intermetallic FeIr3 [Pm-3m], substitutional lead on the iron site (Pb_Fe), 1 out of 8 by AM05 => density of electronic states g(E) within roughly 0.4 eV on either side of the Fermi level 1.167 states/eV per atom, degree of spin polarisation around EF 19.72 %, net spin magnetic moment per cell 19.95 μ_B, maximum site-projected spin moment 2.557 μ_B
intermetallic TiRh4Al5 [P4/mmm], neutral vacancy on the aluminum sublattice (V_Al) (site 3 of 3), cell size N_atoms = 40 by GGA-PBEsol => density of electronic states g(E) within roughly 0.4 eV on either side of the Fermi level 0.394 states/eV per atom
molybdenum chromium carbide (Mo5CrC6) [Imm2], substitutional phosphorus on the carbon site (P_C) (next to 1 Cr and 5 Mo), 1 out of 12 by HSE06 hybrid DFT => density of electronic states g(E) within roughly 0.4 eV on either side of the Fermi level 0.179 states/eV per atom
ordered Sc4CNSe1.5S0.5 [C2/m] by r2SCAN meta-GGA => density of electronic states g(E) within roughly 0.4 eV on either side of the Fermi level 0.276 states/eV per atom, ΔH_mix relative to Sc4CNSe2 (P2/m) and Sc4CNS2 (P2/m) 6.608 meV/atom
C2InSZr4 [P-6m2], neutral vacancy on the sulfur sublattice (V_S), cell size N_atoms = 32 by vdW-DF-C09 => density of electronic states g(E) within roughly 0.4 eV on either side of the Fermi level 0.314 states/eV per atom
uranium osmium silicide (UOs2Si2) [C2/m], neutral vacancy on the osmium sublattice (V_Os), cell size N_atoms = 30 by DFT-LDA => density of electronic states g(E) within roughly 0.4 eV on either side of the Fermi level 1.366 states/eV per atom, net spin magnetic moment per cell 0.000 μ_B, maximum site-projected spin moment 1.236 μ_B
intermetallic Pt5Pd7 [Cm] by HSE12 => density of electronic states g(E) within roughly 0.4 eV on either side of the Fermi level 1.064 states/eV per atom
lanthanum rhodium selenide (LaRh6Se8) [R-3], substitutional nitrogen on the selenium site (N_Se) (3-fold site), 1 out of 16 by HSE06 hybrid DFT => density of electronic states g(E) within roughly 0.4 eV on either side of the Fermi level 0.331 states/eV per atom